| Crystal | Symmetry | Method | Result |
|---|---|---|---|
| Ba₂Au₄InBi₃ | P4̄m2 | r²SCAN+rVV10 | per-atom electron population of the occupied In(5p) states 2.3; DOS-weighted average of E − EF over occupied In 5p states -2.74 eV; per-atom electron population of the occupied Bi(6s) states 1.8; DOS-weighted average of E − EF over occupied Bi 6s states -11.20 eV; per-atom electron population of the occupied Bi(6p) states 3.8; DOS-weighted average of E − EF over occupied Bi 6p states -3.12 eV |
| MgCdCr4O8 | F-43m | r²SCAN+U | per-atom electron population of the occupied Cd(4d) states 9.9; mean energy of the filled cadmium 4d states measured from the valence band edge -7.27 eV; per-atom electron population of the occupied Cr(3d) states 4.1; mean energy of the filled chromium 3d states measured from the valence band edge -2.20 eV; per-atom electron population of the occupied O(2p) states 5.1; mean energy of the filled oxygen 2p states measured from the valence band edge -3.58 eV |
| Y₇S | Cmcm | r²SCAN | per-atom electron population of the occupied Y(4d) states 2.1; DOS-weighted average of E − EF over occupied Y 4d states -1.11 eV; per-atom electron population of the occupied S(3p) states 4.7; DOS-weighted average of E − EF over occupied S 3p states -5.26 eV |
| La₃Ni₂RhPt₆ | R3̄m | r²SCAN | per-atom electron population of the occupied Rh(4d) states 8.3; DOS-weighted average of E − EF over occupied Rh 4d states -2.28 eV; per-atom electron population of the occupied Pt(5d) states 8.9; DOS-weighted average of E − EF over occupied Pt 5d states -3.65 eV |